Simulation summary

triply charged cation [Ce(C2H4O2)(OH)(H2O)7]³⁺ in water, capped square antiprismatic, singlet, ligand bound by 1 carboxyl O, protonated at carboxyl O; ligand, in any protonation state: acetate by ωB97M-V/SMD//B3LYP-D4 with 12 explicit outer waters => combined IAO charge of all outer-sphere H2O molecules 0.73 e
aqueous [Hg(C2O4)(H2O)3], square pyramidal, singlet, ligand bound by 2 carboxyl O; ligand, in any protonation state: oxalate by ωB97M-V/SMD//B3LYP-D4 with 12 explicit outer waters => combined IAO charge of all outer-sphere H2O molecules 0.08 e
aqueous [VF4(H2O)2]²⁻ ion, octahedral, quartet by ωB97M-V/SMD//B3LYP-D4 with 12 explicit outer waters => combined IAO charge of all outer-sphere H2O molecules -0.57 e
aqueous [Ti(C2H5O2)(OH)3], trigonal bipyramidal, singlet, ligand bound by 1 alcohol O and 1 alcohol OH, protonated at coordinated alcohol O; ligand, in any protonation state: ethylene glycol by ωB97M-V/SMD//B3LYP-D4 with 12 explicit outer waters => combined IAO charge of all outer-sphere H2O molecules 0.05 e
aqueous [Ti(C6H5O7)(OH)2(H2O)]⁻, octahedral, singlet, ligand bound by 1 alcohol O and 2 carboxyl O, protonated at carboxyl O; ligand, in any protonation state: citrate by ωB97M-V/SMD//B3LYP-D4 with 12 explicit outer waters => combined IAO charge of all outer-sphere H2O molecules -0.17 e
aqueous [LaF(OH)(H2O)6]⁺, dodecahedral, singlet by ωB97M-V/SMD//B3LYP-D4 with 12 explicit outer waters => combined IAO charge of all outer-sphere H2O molecules 0.14 e
aqueous [Ni(C2H8N2)(H2O)4]²⁺, octahedral, triplet, ligand bound by 2 amine N; ligand, in any protonation state: ethylenediamine by ωB97M-V/SMD//B3LYP-D4 with 12 explicit outer waters => combined IAO charge of all outer-sphere H2O molecules 0.40 e
[Hf(C6H5O7)(OH)2(H2O)2]- in aqueous media, capped octahedral, singlet, ligand bound by 1 alcohol O and 2 carboxyl O, protonated at carboxyl O; ligand, in any protonation state: citrate by ωB97M-V/SMD//B3LYP-D4 with 12 explicit outer waters => combined IAO charge of all outer-sphere H2O molecules -0.23 e
aqueous-phase [In(H2PO4)2(H2O)4]+, octahedral, singlet, ligand bound by 2 phosphoryl O, protonated at phosphoryl O ×4; ligand, in any protonation state: phosphate by ωB97M-V/SMD//B3LYP-D4 with 12 explicit outer waters => combined IAO charge of all outer-sphere H2O molecules 0.62 e
aqueous-phase [Zn(NH3)2(OH)(H2O)2]+, trigonal bipyramidal, singlet by ωB97M-V/SMD//B3LYP-D4 with 12 explicit outer waters => combined IAO charge of all outer-sphere H2O molecules 0.10 e
[Si(C2H3O2)2(OH)3]- in aqueous media, trigonal bipyramidal, singlet, ligand bound by 2 carboxyl O; ligand, in any protonation state: acetate by ωB97M-V/SMD//B3LYP-D4 with 12 explicit outer waters => combined IAO charge of all outer-sphere H2O molecules -0.25 e
[NbO(NH3)(OH)3(H2O)](aq), octahedral, singlet by ωB97M-V/SMD//B3LYP-D4 with 12 explicit outer waters => combined IAO charge of all outer-sphere H2O molecules 0.07 e